Calculations on an ordered monolayer of the thiol C8H18S (R-SH → RS* + ½ H2, R = octyl) on bare CoSi2(111), ending in a Si-Co-Si trilayer (3.28 molecules per nm², 2 per cell) with rev-vdW-DF2 (remark: this kind of calculation missed its lab check; such changes were mostly too negative) yield a work function shift relative to the uncoated surface of -1.59 eV.
With optB88-vdW on rev-vdW-DF2 geometries, we obtain for an ordered monolayer of the thiol C4H10S (R-SH → RS* + ½ H2, R = butyl) on unmodified niobium (110) (4.34 molecules per nm², 1 per cell) (remark: this kind of calculation missed its lab check; such changes were mostly too negative; noisy by about 0.05 eV) a work function shift relative to the uncoated surface of -2.09 eV.
Calculations on an ordered monolayer of the thiol C11H24OS (R-SH → RS* + H*, R = 11-hydroxyundecyl, H* on a surface anion) on bare (10-10) surface of AlN (3.24 molecules per nm², 1 per cell) with rev-vdW-DF2 (remark: this kind of calculation missed its lab check; such changes were mostly too negative) yield a vacuum level shift ΔE_vac on coating, excluding band bending of -1.72 eV.
With r2SCAN+rVV10 on rev-vdW-DF2 geometries, we obtain for an ordered monolayer of the phosphonic acid C11H25O4P (R-PO(OH)2 → RPO3H* + ½ H2, R = 11-hydroxyundecyl) on unmodified rhodium (111) (3.22 molecules per nm², 1 per cell) (remark: this kind of calculation missed its lab check; such changes were mostly too negative) a work function shift relative to the uncoated surface of -0.90 eV.
With optB88-vdW on rev-vdW-DF2 geometries, we obtain for an ordered monolayer of the carboxylic acid C19H38O2 (R-COOH → RCOO* + ½ H2, R = octadecyl) on unmodified cobalt (0001) (5.44 molecules per nm², 2 per cell) (remark: this kind of calculation missed its lab check; such changes were mostly too negative; noisy by about 0.05 eV) a work function shift relative to the uncoated surface of -1.50 eV.
With BEEF-vdW on rev-vdW-DF2 geometries, we obtain for an ordered monolayer of the phosphonic acid C12H27O3P (R-PO(OH)2 → RPO3H* + H*, R = dodecyl, H* on a surface anion) on pristine (0001) surface of hexagonal La2O3 (2.99 molecules per nm², 2 per cell) (remark: this kind of calculation missed its lab check; such changes were mostly too negative; protons moved, so the layer isn't quite the equation's product; includes a rearrangement of the surface) a vacuum level shift ΔE_vac on coating, excluding band bending of -0.48 eV.
With optB88-vdW on rev-vdW-DF2 geometries, we obtain for an ordered monolayer of the carboxylic acid C11H5F17O2 (R-COOH → RCOO* + ½ H2, R = 1H,1H,2H,2H-perfluorodecyl) on unmodified silver (111) (3.47 molecules per nm², 1 per cell) (remark: this kind of calculation missed its lab check; such changes were mostly too negative; noisy by about 0.05 eV) a work function shift relative to the uncoated surface of 1.54 eV.
Calculations on an ordered monolayer of the thiol C12H26S (R-SH → RS* + H*, R = dodecyl, H* on a surface anion) on bare (100) surface of MgO (3.79 molecules per nm², 1 per cell) with BEEF-vdW on rev-vdW-DF2 geometries (remark: this kind of calculation missed its lab check; such changes were mostly too negative; protons moved, so the layer isn't quite the equation's product) yield a vacuum level shift ΔE_vac on coating, excluding band bending of -1.01 eV.
With r2SCAN+rVV10 on rev-vdW-DF2 geometries, we obtain for an ordered monolayer of the carboxylic acid C12H22O2 (R-COOH → RCOO* + ½ H2, R = undec-10-enyl) on unmodified ruthenium (0001) (3.97 molecules per nm², 1 per cell) (remark: this kind of calculation missed its lab check; such changes were mostly too negative) a work function shift relative to the uncoated surface of -1.42 eV.
With rev-vdW-DF2, we obtain for an ordered monolayer of the carboxylic acid C9H18O2 (R-COOH → RCOO* + H*, R = octyl, H* on a surface anion) on TiO2(101) (anatase, clean surface) (5.17 molecules per nm², 2 per cell) (remark: this kind of calculation missed its lab check; such changes were mostly too negative) a vacuum level shift ΔE_vac on coating, excluding band bending of -0.84 eV.
With rev-vdW-DF2, we obtain for an ordered monolayer of the carboxylic acid C12H24O2 (R-COOH → RCOO* + ½ H2, R = undecyl) on unmodified nickel (111) (5.5 molecules per nm², 2 per cell) (remark: this kind of calculation missed its lab check; such changes were mostly too negative) a work function shift relative to the uncoated surface of -1.51 eV.
With rev-vdW-DF2, we obtain for an ordered monolayer of the amine C10H6F17N (R-NH2 → RNH2*, R = 1H,1H,2H,2H-perfluorodecyl) on bare (10-10) surface of GaN (2.03 molecules per nm², 1 per cell) (remark: this kind of calculation missed its lab check; such changes were mostly too negative; protons moved, so the layer isn't quite the equation's product) a vacuum level shift ΔE_vac on coating, excluding band bending of -0.32 eV.
Calculations on an ordered monolayer of the thiol C18H38S (R-SH → RS* + ½ H2, R = octadecyl) on bare (110) surface of RuAl (3.99 molecules per nm², 1 per cell) with r2SCAN+rVV10 on rev-vdW-DF2 geometries (remark: this kind of calculation missed its lab check; r2SCAN+rVV10's magnetism here may be an artefact; such changes were mostly too negative) yield a work function shift relative to the uncoated surface of -1.25 eV.
Calculations on an ordered monolayer of the phosphonic acid C12H27O3P (R-PO(OH)2 → RPO3H* + ½ H2, R = dodecyl) on bare θ-TaN(0001), ending in Ta (3.84 molecules per nm², 2 per cell) with optB88-vdW on rev-vdW-DF2 geometries (remark: this kind of calculation missed its lab check; such changes were mostly too negative; noisy by about 0.05 eV; a head's P has sunk onto the metal, so it's no plain phosphonate; a packing with broken molecules is lower, so the layer may not last; a proton has passed between the heads, so the equation gives their average form) yield a work function shift relative to the uncoated surface of -2.11 eV.
With optB88-vdW on rev-vdW-DF2 geometries, we obtain for an ordered monolayer of the amine C4H11N (R-NH2 → RNH2*, R = butyl) on bare rutile SnO2(110) (3.11 molecules per nm², 2 per cell) (remark: this kind of calculation missed its lab check; sensitive to the slab's thickness; such changes were mostly too negative) a vacuum level shift ΔE_vac on coating, excluding band bending of -2.41 eV.
Calculations on an ordered monolayer of the alkyne C10H18 (R-C≡CH → RCC* + ½ H2, R = octyl) on unmodified aluminum (111) (3.63 molecules per nm², 1 per cell) with r2SCAN+rVV10 on rev-vdW-DF2 geometries (remark: this kind of calculation missed its lab check; such changes were mostly too negative; a thicker slab binds a little more weakly) yield a work function shift relative to the uncoated surface of -1.34 eV.